First-principles data

Formula & Functional & Remark & Reaction energy for separately adsorbed reactants and products [eV] \\
\hline
step from cyclo[CH2CHCHCHCHCHCHCH]* and O* (initial state) to cyclo[CHCHCHCHCHCHCHCH]* and OH* (final state) on the Cu(111) facet & rev-vdW-DF2 & not checked against measurements & -0.69 \\